Simulation summary

When CaNiSi2 in Cmmm is calculated with hybrid DFT (HSE06), the density of states within about 0.2 eV of the Fermi level is 0.279 states/eV per atom, the shear modulus (Hill average) is 70.24 GPa, the Young's modulus (Hill average) is 171.3 GPa, the energy relative to the Cmcm structure is 17.88 meV/atom, the Poisson's ratio (Hill average) is 0.219 and the longitudinal speed of sound in a polycrystal is 7.112 km/s.
We ran DFT (r2SCAN) on AgCaMg2Si in I4mm and found that its formation energy is -0.3 eV per atom.
We ran SG4 on CdPt5Si in P4/mmm and found that its density of states within about 0.2 eV of the Fermi level is 0.631 states/eV per atom, its shear modulus (Hill average) is 71.36 GPa, its Young's modulus (Hill average) is 193.8 GPa, its elastic constant C11 is 299.2 GPa, its elastic constant C12 is 216.4 GPa and its elastic constant C13 is 178.4 GPa.
When GaHfNi in P-62m (-1.5% biaxial strain in the (0001) plane) is calculated with PET-OMat-S (machine-learned potential), the energy relative to the unstrained cell is 2.218 meV/atom and the mean in-plane stress, positive in tension is -1.419 GPa.
We ran DFT (PBEsol) on La5P4S in Immm and found that its bulk modulus is 81 GPa.
When Cu5MnNi in Cm is calculated with DFT (PBEsol) (remark: not the ground state), the theoretical band gap is 0.0 eV.
We ran DFT (r2SCAN) on Co2InMnN in P4/mmm (+0.8% uniaxial strain along [001]) and found that its magnetic moment is 1.0 μB per atom.
When H4Pb in C2/c (at 2 GPa) is calculated with G0W0+BSE, the refractive index at 589 nm with excitons is 2.048.
We ran AM05 on AgLiP2Sr2 in P-6m2 and found that its shear modulus (Hill average) is 39.22 GPa, its Young's modulus (Hill average) is 94.81 GPa, its elastic constant C11 is 126.6 GPa, its elastic constant C12 is 34.75 GPa and its elastic constant C13 is 26.70 GPa.
We ran DFT (LDA) on GaPu in I4/mmm (+2.25% uniaxial strain along [110]) (remark: doubtful: it relaxed to a cell whose proportions differ from the given one's by over 8%) and found that its magnetic moment is 2.5 μB per atom.
We ran OFR2 on HfMgNi4 in F-43m and found that its density of states within about 0.2 eV of the Fermi level is 0.690 states/eV per atom.
We ran DFT (PBEsol) on SmHO2 in P21/m and found that its elastic Debye temperature is 387.6 K.
We ran hybrid DFT (HSE06) on zinc metasilicate ilmenite and found that its electron effective mass is 0.36 electron masses.
When scheelite-type F4SrZn is calculated with HSE06+BSE, the binding energy of the lowest direct exciton is 1.950 eV, the energy of the lowest bright exciton is 5.634 eV and the refractive index at 589 nm with excitons is 1.490. When F4SrZn (I41/a) is measured, the refractive index is 1.455 (at 589 nm).
When Ti2Cu3 in I4/mmm (+1% biaxial strain in the (001) plane, other dimensions held) is calculated with HISS (remark: doubtful: the k-mesh, or the interpolation on it, may be too coarse), the largest spin moment on one atom is 0.811 μB.
When Ag2HfSe3 in C2/m (at 2 GPa) is calculated with DFT (r2SCAN), the hole mass (harmonic mean over directions) is 0.772 m_e.
When GaHf4O8 in F-43m (-1% biaxial strain in the (001) plane) is calculated with CHGNet 0.3.0 (machine-learned potential), the energy relative to the unstrained cell is 0.359 meV/atom and the mean in-plane stress, positive in tension is -0.401 GPa.
When Y2Ni2Zn in Immm (+2.25% shear strain between [100] and [010]) is calculated with hybrid DFT (HSE06), the density of states within about 0.2 eV of the Fermi level is 0.492 states/eV per atom, the energy relative to the unstrained cell is 1.449 meV/atom and the shear stress is 1.112 GPa.
We ran PET-OMat-S (machine-learned potential) on CrFeNd2O6 in P4/mmm and found that its lowest optical phonon at the zone centre (negative if imaginary) is -101.3 cm⁻¹.
When Ba3OP2Zn in P4/mmm is calculated with hybrid DFT (HSE06), the theoretical band gap is 1.2 eV.
When CoIn4Pd in P4/mmm is calculated with DFT (r2SCAN), the formation energy is -0.2 eV per atom.
When Co3Si4W in R3 is calculated with HISS, the density of states within about 0.2 eV of the Fermi level is 0.221 states/eV per atom.
We ran DFT (r2SCAN) on Ba2GaSe4 in P21/c and found that its formation energy is -1.7 eV per atom.
When Ge2SnTe4 in C2/m (-2.4% biaxial strain in the (001) plane) is calculated with DFT (r2SCAN), the longest distance from Te to its first shell of neighbours is 3.110 Å and the strain normal to the (001) plane is 2.671 %.
We ran MEAM (force field) on CoNi2 in C2/m (-1% uniaxial strain along [010]) and found that its volume is 11 Å³ per atom.
We ran DFT (PBEsol) on Fe2LaPb in P63/mmc and found that its density of states within about 0.2 eV of the Fermi level is 0.930 states/eV per atom, its spin polarisation near the Fermi level is -23.46 %, its largest spin moment on one atom is 1.908 μB, its magnetocrystalline anisotropy (positive for an easy axis) is 0.223 meV/atom, its magnetocrystalline anisotropy per volume (positive for an easy axis) is 1.671 MJ/m³ and its orbital moment of the most magnetic element is 0.071 μB.
When BiInPd2Sn in C2/m is calculated with DFT (PBEsol), the bulk modulus is 90 GPa.
When W2MoSe4Te2 in P3m1 (+1.5% biaxial strain in the (0001) plane, other dimensions held) is calculated with DFT (LDA), the hole mass (harmonic mean over directions) is 0.980 m_e.
We ran M06-SX on Cd6S5Te in R3 (at 3 GPa) and found that its theoretical band gap is 2.1 eV.
When C7H3F2N in P21/m (at 1.5 GPa) is calculated with PBEsol0, the theoretical smallest direct gap is 5.138 eV.
We ran AM05 on ordered Hg0.2Mg0.8Se0.4Te0.6 in R3m (+1.6% uniaxial strain along [11-20], other dimensions held) and found that its hole mass (harmonic mean over directions) is 0.282 m_e.
When InAl5N5Sb in P3m1 is calculated with PET-MAD-S 1.6 (machine-learned potential) (remark: doubtful: it includes the strain energy of another functional's geometry), the formation energy is -1.3 eV per atom.